Formula; Space group; Method; Result; measured
C₁₅H₁₁Cl₂NO₂; #2; r2SCAN+rVV10 shifted to the HSE06 gap; "n(0) 1.83; clamped-ion dielectric permittivity ε(∞) 3.34; index of refraction at 589 nm 1.89; long-wavelength refractive-index anisotropy 0.337; optical birefringence at 589 nm 0.403; Abbe coefficient 15"; -
Ce₂Cs₂S₅; #64; r2SCAN+rVV10 shifted to the HSE06 gap; "n(0) 2.80; clamped-ion dielectric permittivity ε(∞) 7.83; index of refraction at 589 nm 2.88; long-wavelength refractive-index anisotropy 0.578; optical birefringence at 589 nm 0.483; energy at which direct absorption first reaches 1 per micrometre 1.46 eV"; -
HRbS₃; #4; r2SCAN+rVV10 shifted to the HSE06 gap; "n(0) 2.01; clamped-ion dielectric permittivity ε(∞) 4.03; index of refraction at 589 nm 2.10; long-wavelength refractive-index anisotropy 0.261; optical birefringence at 589 nm 0.325; Abbe coefficient 13"; -
C₁₀H₂₆Cl₂MgN₆O₈; #2; r2SCAN+rVV10 shifted to the HSE06 gap; "n(0) 1.66; clamped-ion dielectric permittivity ε(∞) 2.76; index of refraction at 589 nm 1.69; long-wavelength refractive-index anisotropy 0.285; optical birefringence at 589 nm 0.324; Abbe coefficient 28"; -
VOF; C2; r2SCAN+U shifted to the HSE06 gap; "n(0) 2.08; clamped-ion dielectric permittivity ε(∞) 4.33; index of refraction at 589 nm 2.33; long-wavelength refractive-index anisotropy 0.054; optical birefringence at 589 nm 0.098; energy at which direct absorption first reaches 1 per micrometre 2.23 eV"; -
CaCs₂Te₂; #72; r2SCAN+rVV10 shifted to the HSE06 gap; "n(0) 1.99; clamped-ion dielectric permittivity ε(∞) 3.95; index of refraction at 589 nm 2.10; long-wavelength refractive-index anisotropy 0.032; optical birefringence at 589 nm 0.047; Abbe coefficient 12"; -
O₆UV₂; #136; r2SCAN+U shifted to the HSE06 gap; "n(0) 2.56; clamped-ion dielectric permittivity ε(∞) 6.58; index of refraction at 589 nm 2.89; long-wavelength refractive-index anisotropy 0.098; optical birefringence at 589 nm 0.448; energy at which direct absorption first reaches 1 per micrometre 1.89 eV"; -
Ba₂O₈Ti₃; #12; r2SCAN shifted to the HSE06 gap; "n(0) 2.06; clamped-ion dielectric permittivity ε(∞) 4.25; index of refraction at 589 nm 2.12; long-wavelength refractive-index anisotropy 0.113; optical birefringence at 589 nm 0.128; Abbe coefficient 26"; -
C₅H₆ClN₃; #14; r2SCAN+rVV10 shifted to the HSE06 gap; "n(0) 1.84; clamped-ion dielectric permittivity ε(∞) 3.37; index of refraction at 589 nm 1.89; long-wavelength refractive-index anisotropy 0.344; optical birefringence at 589 nm 0.393; Abbe coefficient 20"; -
Cl₇Tl₃V₂; #65; r2SCAN+U+rVV10 shifted to the HSE06 gap; "n(0) 2.04; clamped-ion dielectric permittivity ε(∞) 4.17; index of refraction at 589 nm 2.11; long-wavelength refractive-index anisotropy 0.014; optical birefringence at 589 nm 0.016; Abbe coefficient 21"; -
HgFeBr4; P-42c; r2SCAN+U+rVV10 shifted to the HSE06 gap; "n(0) 2.01; clamped-ion dielectric permittivity ε(∞) 4.05; index of refraction at 589 nm 2.13; long-wavelength refractive-index anisotropy 0.007; optical birefringence at 589 nm 0.008; energy at which direct absorption first reaches 1 per micrometre 2.87 eV"; -
C₅H₄ClNO; #43; r2SCAN+rVV10 shifted to the HSE06 gap; "n(0) 1.79; clamped-ion dielectric permittivity ε(∞) 3.20; index of refraction at 589 nm 1.84; long-wavelength refractive-index anisotropy 0.351; optical birefringence at 589 nm 0.400; Abbe coefficient 21"; -
Ca3UP4; P2/c; r2SCAN shifted to the HSE06 gap + SOC; "n(0) 3.28; clamped-ion dielectric permittivity ε(∞) 10.8; index of refraction at 589 nm 3.74; long-wavelength refractive-index anisotropy 0.285; optical birefringence at 589 nm 0.272; energy at which direct absorption first reaches 1 per micrometre 1.46 eV"; -
CrMo₂O₈Tl; #62; r2SCAN+U shifted to the HSE06 gap; "n(0) 2.07; clamped-ion dielectric permittivity ε(∞) 4.27; index of refraction at 589 nm 2.13; long-wavelength refractive-index anisotropy 0.017; optical birefringence at 589 nm 0.018; Abbe coefficient 25"; -
BaO₄U; #57; r2SCAN shifted to the HSE06 gap; "n(0) 2.02; clamped-ion dielectric permittivity ε(∞) 4.08; index of refraction at 589 nm 2.07; long-wavelength refractive-index anisotropy 0.054; optical birefringence at 589 nm 0.042; Abbe coefficient 29"; -
AgNaSe₃U; #63; r2SCAN+rVV10 shifted to the HSE06 gap; "n(0) 2.52; clamped-ion dielectric permittivity ε(∞) 6.33; index of refraction at 589 nm 2.77; long-wavelength refractive-index anisotropy 0.217; optical birefringence at 589 nm 0.451; energy at which direct absorption first reaches 1 per micrometre 2.34 eV"; -
In₃S₅Tl; #12; r2SCAN shifted to the HSE06 gap; "n(0) 2.62; clamped-ion dielectric permittivity ε(∞) 6.86; index of refraction at 589 nm 2.84; long-wavelength refractive-index anisotropy 0.045; optical birefringence at 589 nm 0.066; energy at which direct absorption first reaches 1 per micrometre 2.82 eV"; -
CaGa₆Se₁₀; #5; r2SCAN+rVV10 shifted to the HSE06 gap; "n(0) 2.50; clamped-ion dielectric permittivity ε(∞) 6.26; index of refraction at 589 nm 2.67; long-wavelength refractive-index anisotropy 0.033; optical birefringence at 589 nm 0.026; energy at which direct absorption first reaches 1 per micrometre 2.72 eV"; -
As₄GeK₂Mg₃; #21; r2SCAN+rVV10 shifted to the HSE06 gap; "n(0) 2.78; clamped-ion dielectric permittivity ε(∞) 7.74; index of refraction at 589 nm 2.75; long-wavelength refractive-index anisotropy 0.043; optical birefringence at 589 nm 0.243; energy at which direct absorption first reaches 1 per micrometre 1.52 eV"; -
AcH(CN₂); #11; r2SCAN shifted to the HSE06 gap; "n(0) 2.07; clamped-ion dielectric permittivity ε(∞) 4.29; index of refraction at 589 nm 2.13; long-wavelength refractive-index anisotropy 0.543; optical birefringence at 589 nm 0.599; Abbe coefficient 27"; -
Ge₃O₁₁Pb₅; #143; r2SCAN shifted to the HSE06 gap; "n(0) 2.05; clamped-ion dielectric permittivity ε(∞) 4.19; index of refraction at 589 nm 2.11; long-wavelength refractive-index anisotropy 0.012; optical birefringence at 589 nm 0.013; Abbe coefficient 21"; refractive index 2.142 (mean index)
MgMoO₆Sr₂; #14; r2SCAN shifted to the HSE06 gap; "n(0) 2.16; clamped-ion dielectric permittivity ε(∞) 4.67; index of refraction at 589 nm 2.25; long-wavelength refractive-index anisotropy 0.006; optical birefringence at 589 nm 0.005; Abbe coefficient 16"; -
Am₂GaO₇Sb; #74; r2SCAN shifted to the HSE06 gap; "n(0) 2.17; clamped-ion dielectric permittivity ε(∞) 4.72; index of refraction at 589 nm 2.39; long-wavelength refractive-index anisotropy 0.061; optical birefringence at 589 nm 0.106; energy at which direct absorption first reaches 1 per micrometre 2.25 eV"; -
Bi₂O₁₀Se₃; #15; r2SCAN shifted to the HSE06 gap; "n(0) 2.00; clamped-ion dielectric permittivity ε(∞) 3.99; index of refraction at 589 nm 2.04; long-wavelength refractive-index anisotropy 0.123; optical birefringence at 589 nm 0.132; Abbe coefficient 30"; -